Simulation summary

Ag1 As1 Lu2 Se2 (space group I-4m2); r²SCAN; electron effective mass m*: 0.87 mₑ
yttrium scandium carbide (YScC) (space group P2/m), uniaxially strained by +2.4% along [010], zero transverse strain; PBEsol; near-Fermi-level density of states (DOS, window half-width ≈ 0.2 eV): 0.949 states/eV per atom; total energy per atom referenced to zero strain: 5.875 meV per atom; longitudinal stress in uniaxial tension (+) or compression (−): 3.713 GPa
Ag2 Cs2 Hf1 S3 Se1 (space group P1); HSE06; computed energy gap: 2.90 eV
orthorhombic Cu2GeSe3 (space group Imm2), ε_biax = +1% in the (001) plane; PET-MAD-S 1.6 (machine-learned potential); total energy per atom referenced to zero strain: 0.896 meV per atom; average in-plane normal stress (+ tensile, − compressive): 0.660 GPa
Ba-Zr-Co compound BaZrCo2 (space group P4/mmm); MACE-MPA-0 (machine-learned potential); incompressibility: 69 GPa
strontium gold indium germanide (SrAuIn2Ge) (space group I4mm); LDA; near-Fermi-level density of states (DOS, window half-width ≈ 0.2 eV): 0.263 states/eV per atom
Ge2 O8 Ti1 Zr1 (space group Immm), P = 5 GPa; HSE06; computed minimum direct energy gap: 3.216 eV
SrGeF6 (space group Fm-3m), +2.4% biaxial strain in the (111) plane; r²SCAN; static relative permittivity: 4.3
LaNiGe (space group I41md); PBEsol (remark: without LO-TO splitting); top zone-centre optical mode: 248 cm^-1
La-Au-Al compound LaAu2Al (space group R-3m); LDA; lowest optical-branch frequency at the BZ center (negative for an imaginary mode): 84.31 cm^-1
Pb4Ge2S3Se3 (space group C2/m); MACE-MPA-0 (machine-learned potential); ΔHf: -0.41 eV/atom
Cu2 Ge1 Te4 Zn1 (space group I-4), uniaxial strain ε = +2% along [100]; r2SCAN+D3(BJ)-ATM; total energy per atom referenced to zero strain: 1.612 meV per atom; longitudinal stress in uniaxial tension (+) or compression (−): 0.982 GPa
chromium oxide (CrO2) (space group Pa-3); r2SCAN+SOC; net spin moment: 0.67 Bohr magnetons per atom [experiment: CrO2 (rutile, P42/mnm): saturation moment per atom = 0.69 μB]
Ca2CdTe2S (space group Immm); r²SCAN; lowest optical-branch frequency at the BZ center (negative for an imaginary mode): -79.59 cm^-1; average electronic part of the relative permittivity: 6.694; n∞ (orientational average): 2.587
Nb2V3Ni (space group R-3m); PET-OMat-S (machine-learned potential); C44: 55.84 GPa; νH: 0.357; speed of sound (longitudinal, polycrystalline): 5.673 km s⁻¹; polycrystalline transverse sound velocity: 2.677 km s⁻¹; Debye temperature derived from elastic moduli: 365.8 K
TaTi2Al4 (space group I4/mmm); r²SCAN; ab-plane electron-phonon resistivity at 300 K: 64.15 μΩ-cm; phonon contribution to the c-axis resistivity at 300 K: 23.84 μΩ-cm; λep: 0.356; electronic mean free path at T = 300 K: 4.882 nm
Li2TlAsI6 (space group R-3), +2% uniaxial strain along [0001]; MACE-MPA-0 (machine-learned potential); total energy per atom referenced to zero strain: 0.549 meV per atom; longitudinal stress in uniaxial tension (+) or compression (−): 0.230 GPa
Ba-La-Au compound BaLa2Au (space group P4mm); PBEsol; direction-averaged resistivity scaling figure of merit (ρ0λ): 14.81 10⁻¹⁶ Ω m²; bulk resistivity × MFP, basal plane: 13.88 10⁻¹⁶ Ω m²; ρ0 × λ (∥ c): 17.11 10⁻¹⁶ Ω m²; νH: 0.264; speed of sound (longitudinal, polycrystalline): 2.516 km s⁻¹; polycrystalline transverse sound velocity: 1.425 km s⁻¹
HgIn4As4S (space group R3m); HISS; atomic volume: 27.5 Å3/atom
KRbCrH5 (space group Pmmm); PET-OMat-S (machine-learned potential) (remark: not the ground state); Voigt–Reuss–Hill shear modulus: 12.07 GPa; VRH-averaged elastic modulus E: 29.82 GPa; maximum zone-centre vibrational frequency of the computational cell: 1501 cm^-1; ΔE_mix vs. P4/mmm Rb2CrH5 and P4/mmm K2CrH5: 0.168 meV per atom; νH: 0.236; speed of sound (longitudinal, polycrystalline): 4.003 km s⁻¹
hafnium gallium aluminum nitride (Hf4GaAlN2) (space group P-6m2); PBEsol; incompressibility: 167 GPa
As1 In5 N1 P3 (space group Imm2); SevenNet-l3i5 (machine-learned potential); ΔHf: -0.10 eV/atom
Ca5As7P (space group Cm); LAK (remark: doubtful: it includes the strain energy of another functional's geometry); ΔHf: -0.91 eV/atom
magnesium nickel thorium nitride (MgNiTh2N4) (space group Pmm2), under +3% shear between [001] and [100]; HSE06; total energy per atom referenced to zero strain: 0.755 meV per atom; shear stress τ: 0.534 GPa